DFT results

According to HSE06 on r²SCAN+rVV10 geometries, wurtzite MgO with 12 Be for Mg in 16 formula units (lowest arrangement found, stress-free, space group Pmn21) (remark: not checked against measurements; the wurtzite cell's phonons weren't tested) has a computed band gap of 7.75 eV. At the RPBE on r²SCAN geometries level, shear displacement by [100] across the (001) plane in Ni₂Si (Pnma, orthorhombic) (spacing of the two atomic layers either side of the cut: 0.64 Å, lattice constants in the order b < a < c) (remark: not checked against measurements) shows a γ_us (normal relaxation only) of 1334 mJ/m². At the B2GP-PLYP-D3(BJ)//ωB97X-D3(BJ) level, gaseous SnF4(py) (name: tetrafluoro(pyridine)tin) (remark: not checked against measurements) shows a vertical ionization energy of 11.05 eV, an adiabatic ionization energy (AIE) with the cation as a loose complex of fragments of 10.24 eV, a vertical EA of 0.64 eV, an EA_ad of 1.39 eV and a vertical detachment energy (VDE) of the anion of 2.95 eV. At the r²SCAN+rVV10 level, a gain peak (mostly the umbrella of CH3 bonded to Si) in the infrared difference spectrum (after less before, reacting groups only, field normal to the surface, 20 cm-1 line width) of the step O-H* + SiMe3(NMe2) → O-SiMe3* + HNMe2 on (OH + H)/Si(100)-(2×1) with one pair on every dimer and all pairs oriented alike along the row (cell covering 1.2 square nanometres) (remark: the product may have lower forms) shows a harmonic wavenumber of 1267 cm-1. At the HSE06 level, polar orthorhombic (space group No. 29, Pca2_1) Hf₀.₅Zr₀.₅O₂ containing W on 12.5% of cation sites and compensating cation-site vacancies on 6.25% of cation sites (zero stress, single Zr₁₄Hf₁₂W₄O₆₄ SQS, single domain, axis 1 ∥ long axis, axis 3 ∥ P (fluorite reference)) (remark: not checked against measurements; the polar phase is strongly distorted; functionals disagree widely) shows an e33 of -1.42 C m⁻². At the B2GP-PLYP-D3(BJ)//ωB97X-D3(BJ) level, the gas-phase dissociative ionization e⁻ + Sc(OMe)3 → Sc(OMe)2⁺ + OCH3 + 2 e⁻ (remark: not checked against measurements) shows a thermodynamic threshold energy at 0 K of 10.63 eV. According to optB88-vdW//r²SCAN+rVV10, the reaction Hf(NMe2)4 → HfC8H24N4(H)* (in which the surface's O-H bond parts, with what it took from the surface in brackets; Hf(NMe2)4 = tetrakis(dimethylamido)hafnium) at a full inhibitor layer of trimethoxy(propyl)silane (bound by Si(nPr)(OMe)3 + H* → SiC5H13O2* + CH4O; 2.5 per nm²) on amorphous HfO2 with 6.7 OH per nm² (1.19 nm² cell) (remark: not checked against measurements; one patch of a glass that a learned potential made) has a ΔE_rxn (separated reactants → adsorbed products) of -0.28 eV. According to HSE06, O-vacancy-assisted migration of O-site Cl in sapphire (Al₂O₃) (path: the lowest for long-range travel within one plane, charge +1) (remark: not checked against measurements) has a migration energy barrier of 4.97 eV. At the r2SCAN level, an O atom (bonded to 2 In, 1 Ga and 1 Zn; 3.86 Å from the defect) at an O vacancy holding one H (charge -1; as H on metal; the missing O was bonded to 3 In and 1 Ga; nearest metals Ga at 1.6 Å, In at 2.2 Å, In at 2.4 Å, In at 2.5 Å and Ga at 3.4 Å) in a-In–Ga–Zn–O with cation ratio In:Ga:Zn = 2:1:2 (remark: not checked against measurements; a learned potential made the glass; it may ionize in a larger cell; metals trap two of the electrons, and in HSE06 such forms are almost never as stable as charge +1; includes a lasting rearrangement of the glass; without the cell's charged background, about 0.2 eV higher per unit of positive charge; with the core hole its sign may differ) shows an initial-state contribution to the O 1s binding energy shift from the average over O atoms in the defect-free film of 0.40 eV and a ΔE_B(O 1s, initial state) with respect to the same site in the defect-free cell of -0.06 eV. According to B2GP-PLYP-D3(BJ)//ωB97X-D3(BJ), the electron-impact fragmentation of B₂(OH)₄ gas into the positive ion HOBB(OH)₂⁺ and the negative ion OH⁻ (parent molecule: tetrahydroxydiboron) (remark: not checked against measurements; a structure keeps a stray imaginary mode) has a thermodynamic threshold energy at 0 K of 10.63 eV. At the ωB97M-V//ωB97X-D3(BJ) level, the gas-phase dissociative electron attachment e⁻ + SnH2(NMe2) → SnH2⁻ + NMe2 (remark: not checked against measurements) shows a thermodynamic threshold energy at 0 K of 0.41 eV. At the r2SCAN level, N on O's site in amorphous InGaZnO4 (cooled at 270 K/ps) (charge 0, with N bonded to Ga at 1.85 Å, Zn at 2.01 Å, In at 2.17 Å, In at 2.18 Å) (remark: a learned potential made the glass) shows an atoms-in-molecules (AIM) charge on that nitrogen atom of -1.26 e. At the ωB97M-V//ωB97X-D3(BJ) level, gaseous Mn(MeCp)(CO)3 (name: tricarbonyl(methylcyclopentadienyl)manganese) shows a Mn 3d contribution to the hole orbital after ionisation without geometry relaxation of 70 %, a C 2p contribution to the hole orbital after ionisation without geometry relaxation of 16 %, an O 2p contribution to the hole orbital after ionisation without geometry relaxation of 12 % and a r.m.s. radius of the orbital that loses an electron on vertical ionisation of 1.5 Å. According to HSE06, Mo on Hf's site in HfSiO4 (I41/amd) has a full width at half maximum of the emission band at room temperature for electron capture at charge +1 of 0.81 eV. At the a mean-field microkinetic model on RPBE//rev-vdW-DF2 (worse than guessing on published processes) level, the thermal ALD cycle WBr₅ → purge → SiH₄ → purge for WSi₂ on Si-terminated WSi₂(112) of the tetragonal phase (doses: 10 Pa for 2 s then 100 Pa for 10 s, with 5 s purges) (remark: this model missed its lab check; growth from the precursor alone may be false; some by-products' volatility is assumed; saturation is unsure, as dense layers rebuild the surface; unlimited, CVD-like growth from an endless supply of gas, off the film's composition) shows a net GPC (Si, 400 °C) of 0.010 atoms/nm² and a net GPC (W, 400 °C) of 0.96 atoms/nm². According to r2SCAN, a peroxide defect formed by hole self-trapping (charge state +2) in amorphous In-Ga-Zn-O (In:Ga:Zn = 10:1:1) (on atoms at most a few Å from an O site at the VB maximum, starting bond distances to Zn/In/In = 1.99/2.00/2.05 Å) (remark: a learned potential made the glass; not checked against measurements, and a related check on crystals missed; one site in one model; includes a lasting rearrangement of the glass; the holes would rather be in the valence band) has an E_CBM - E(2+/0) of 1.20 eV and an E(2+/0) - E_VBM of -0.10 eV. At the LDA on r²SCAN+rVV10 geometries level, a free-standing (110) film of 10 cation layers cut from rock salt (Fm-3m) MgO (2×2 cell, with 2 HCl taken up on each face per 50 Å² cell) (remark: not checked against measurements) shows a surface energy per unit area (mean of both faces, relative to the crystal and free HCl at 0 K) of 0.52 J m⁻², an energy relative to the bulk rock salt (Fm-3m) phase and free HCl at 0 K of 80.4 meV per cation and a mean HCl uptake energy per molecule, relative to the adsorbate-free film (negative if downhill) of -3.142 eV. At the CCSD(T)//ωB97X-D3(BJ) level, gaseous LiF (name: lithium fluoride) shows an EA_ad of 0.37 eV. At the transition-state theory on rev-vdW-DF2//r²SCAN+rVV10 level, tetrakis(dimethylamido)hafnium adsorbed on a full inhibitor layer of butylamine (bound by BuNH2 → C4H10N* + ½ H2; 6.1 per nm²) on clean (110) surface of tungsten (1.48 nm² supercell, gas pressure 10 Pa) (remark: not checked against measurements; with estimated vibrations) shows a lg θ_eq for molecular adsorption at 250 °C, with no reactions considered of -11.2. According to RPBE//rev-vdW-DF2, the reaction CHNH2* → CNH2* + H* on Al-terminated RuAl(100) (remark: not checked against measurements) has a reaction energy relative to isolated adsorbed species, without coadsorbate interactions of 0.47 eV. At the transition-state theory on rev-vdW-DF2//r²SCAN+rVV10 level, the reaction RuO4 → RuO3* + O* at a full inhibitor layer of hexafluoroacetylacetone (enol) (bound by Hhfac → C5HO2F6* + ½ H2; 2.7 per nm²), less one molecule per cell, on clean (111) surface of copper (1.48 nm² supercell, gas pressure 10 Pa) (remark: not checked against measurements; an unconfirmed saddle; the inhibitors move aside, over an unknown barrier; with estimated vibrations) shows an activation energy for reaction out of the adsorbed state from the Arrhenius equation at 250 °C of 0.66 eV, a log10(k/s⁻¹) from the adsorbed state at 250 °C of 6.8, a log10 of the reverse rate constant in s⁻¹ at 250 °C of 11.5 and a log10 of the site-normalised forward rate (s⁻¹) at 250 °C, reverse step neglected of 4.3. According to HSE06-D3(BJ)//r²SCAN+rVV10, the reaction O-H* + Mo(NtBu)2(NMe2)2 → O-Mo(NtBu)2(NMe2)* + HNMe2 (Mo(NtBu)2(NMe2)2 = bis(tert-butylimido)bis(dimethylamido)molybdenum) at a full inhibitor layer of (dimethylamino)trimethylsilane (bound by SiMe3(NMe2) + H* → SiC3H9* + C2H7N; 2.8 per nm²), less one molecule per cell, on amorphous SiO₂ surface with an OH density of 4.1 nm⁻² (cell footprint 1.45 nm²) (remark: not checked against measurements; one patch of a glass that a learned potential made; the slab has a lower form) has an apparent barrier (transition state vs. separated reactants) of -0.65 eV, an activation energy E_a referenced to the adsorbed state of 0.19 eV, a ΔE_rxn (separated reactants → adsorbed products) of -1.25 eV and a reaction energy between isolated reactants and isolated products of -0.79 eV. According to HSE06 (partly with r²SCAN force constants) + T-matrix and Boltzmann transport, a substitutional Au impurity at the Al site in wurtzite AlN (q = +1, S = 3/2, without phonon–carrier scattering, orientational average) (remark: the same calculation in r2SCAN missed its lab check on dopants that give free carriers; the defect's scattering is probably a little low; leaves out scattering by the defect's spin or reorientation; from a small supercell, whose images affect the defect strongly) has a phonon thermal conductivity at room temperature and a defect density of 1 × 10¹⁷ cm⁻³ of 336 W/m·K, a κ_L at room temperature with 1 × 10¹⁸ defects/cm³ of 317 W/m·K, a lattice heat conductivity for 1 × 10¹⁹ defects per cubic centimeter at room temperature of 253 W/m·K, a 300 K lattice thermal conductivity at a defect density of 1E20 cm-3 of 114 W/m·K and a lattice part of the thermal conductivity at room temperature with 1 × 10²¹ defects per cm³ of 26.2 W/m·K. At the optB86b-vdW on r²SCAN geometries level, dissolved Ta in Al3Sc (Pm-3m) (rich limits set by the pure elements or spontaneous vacancies, ignoring other compounds) (remark: the same calculation in r2SCAN missed its lab check; this route is in doubt) shows a Q (V_Al mechanism, equilibrium, Al-rich, from the most stable site) of 4.76 eV and an equilibrium E_a for Al-vacancy-assisted diffusion from the ground-state site, Sc-rich of 2.15 eV. According to r2SCAN, a defect pair of a substitutional O impurity at the C site and a substitutional N impurity at the C site in 4H-SiC (P6₃mc, hexagonal) (4H polytype, charge +1, C1 symmetry, atom: the defect's N, with 3 Si as neighbours) has a highest local vibrational mode (LVM) frequency with only this atom allowed to move of 702 cm-1, a single-atom vibrational frequency along the axis of intermediate stiffness with all other atoms frozen of 690 cm-1 and an Einstein wavenumber along the softest principal axis (all other atoms fixed) of 462 cm-1. According to scalar-relativistic MP2, the Mg–Tl pair (neutral atoms, isolated) (lowest electronic state found, relative to the separated-atom limit) (remark: not checked against measurements; lacks spin-orbit coupling, which matters here) has an interatomic potential at 2.6 Å of -0.046 eV and an interatomic potential at 2.8 Å of -0.053 eV. According to ωB97M-V//ωB97X-D3(BJ), dissociative electron attachment to gas-phase Al(NCO)₃ forming NCO⁻ and Al(NCO)₂ (remark: not checked against measurements) has a thermodynamic threshold energy at 0 K of 1.90 eV. According to r²SCAN + spin-orbit coupling + Boltzmann transport with a constant relaxation time, IrPdB (Fdd2, orthorhombic) (r2SCAN-relaxed structure, c < a < b) (remark: the same calculation in r2SCAN missed its lab check on Hall coefficients for a constant mean free path) has a normal Hall coefficient at 295 K (low field along a, negative for n-type conduction) of -3.84 ×10⁻¹⁰ m³/C, a 295 K ordinary Hall coeff. (low field, B along b, − for electrons, + for holes) of -0.909 ×10⁻¹⁰ m³/C, a weak-field ordinary Hall constant at 295 K for a c-axis field (positive if hole-like) of 3.27 ×10⁻¹⁰ m³/C and a direction-averaged ordinary low-field Hall coefficient R_H at 295 K (negative for electrons) of -0.494 ×10⁻¹⁰ m³/C. At the r²SCAN+rVV10 level, w-GaN:In with In at 16.7% of cation sites ((0001) film, +3% epitaxial strain, one Ga₄₀In₈N₄₈ SQS supercell) shows a crystallographic density of 6.087 g/cc, an effective polar phonon frequency perpendicular to the c axis of 492 cm-1 and an effective frequency of polar phonons polarized along c of 487 cm-1. At the r2SCAN level, an O atom (neighbours Zn at 2.02 Å (which has 4 O), In at 2.09 Å (6 O), Zn at 2.09 Å (5 O), In at 2.16 Å (5 O); 2.66 Å from the defect) at interstitial H (charge 0; as H on metal; nearest metals Zn at 1.7 Å, In at 2.1 Å, Zn at 3.0 Å, Zn at 3.3 Å and In at 3.4 Å) in indium zinc oxide (amorphous, 2 In per 1 Zn) (remark: a learned potential made the glass; the structure isn't a minimum in HSE06; this form is never the stable one in HSE06) shows a ¹⁷O isotropic hyperfine coupling constant of -14.8 MHz, a principal value of A(¹⁷O) with the smallest magnitude of -1.2 MHz, an intermediate-magnitude principal value of the ¹⁷O hyperfine tensor of -1.5 MHz and a ¹⁷O hyperfine tensor eigenvalue of greatest magnitude of -41.8 MHz. At the r²SCAN+rVV10 level, the reaction Si-CH3 + H2S → Si-SH + CH4 of one molecule with one Si-CH3 bond in amorphous hydrogenated silicon carbonitride (a-SiCN:H) containing 39 at.% hydrogen (Si₃₆N₂₂C₂₈H₅₄ model) (for one 1.85 Å bond taken as typical, with C (coordinated to 3 H and 1 Si, at 110°, 111° and 111° to the bond) displaced from the attacked Si (coordinated to 1 H, 2 N and 1 C)) (remark: the glass is a bond-switching model) shows a ΔE_ZPE (free gas + empty glass → pre-reactive complex) of 0.03 eV, a transition-state ΔZPE with respect to the free molecule and the bare glass of 0.03 eV and a ΔE_ZPE for the reaction of the free gas with the empty glass, with the by-product removed to the gas phase of 0.08 eV. At the r²SCAN+rVV10 level, rutile-structured TiO₂ with 2 aluminum substituted for titanium and 1 missing oxygen atom per 16 formula units ((110) epilayer commensurately strained on SnO₂, most stable atomic arrangement identified, sp. gr. P1) (remark: not checked against measurements; the rutile cell can't hold a distortion that may lower it; for one orientation of the dopants) shows a proportion of the valence band edge derived from oxygen states of 0.99, a relative contribution of Ti orbitals to the CB edge of 0.92 and a relative contribution of O orbitals to the CB edge of 0.07.